- Ni2Cu9In9 in P2/m: DFT-PBE calculated gap between filled and empty bands at the mesh's k-points, which can be wider than the band gap (0 if under 0.1 eV) 0.00 eV
- Sr3CoVO7 in Aea2: PBE+U calculated gap between filled and empty bands at the mesh's k-points, which can be wider than the band gap (0 if under 0.1 eV) 0.00 eV
- cubic BaMn₃Sn₄O₁₂ in Im3̄: PBE+U calculated gap between filled and empty bands at the mesh's k-points, which can be wider than the band gap (0 if under 0.1 eV) 0.32 eV
- orthorhombic CaMn₃Pt₄O₁₂ in Immm: PBE+U calculated gap between filled and empty bands at the mesh's k-points, which can be wider than the band gap (0 if under 0.1 eV) 0.00 eV
- tetragonal Ni₁₁CdO₁₆ in P4̄m2: PBE+U calculated gap between filled and empty bands at the mesh's k-points, which can be wider than the band gap (0 if under 0.1 eV) 0.00 eV
- orthorhombic Sr₃Mg₂Eu₂P₆ in Pbam: PBE+U calculated gap between filled and empty bands at the mesh's k-points, which can be wider than the band gap (0 if under 0.1 eV) 0.00 eV
- cubic Dy₃Co₆Si₂ in Im3̄m: DFT-PBE (remark: 4f levels left out) calculated gap between filled and empty bands at the mesh's k-points, which can be wider than the band gap (0 if under 0.1 eV) 0.00 eV
- monoclinic NaMnZr₂F₁₁ in C2/m: DFT-r2SCAN calculated gap between filled and empty bands at the mesh's k-points, which can be wider than the band gap (0 if under 0.1 eV) 3.65 eV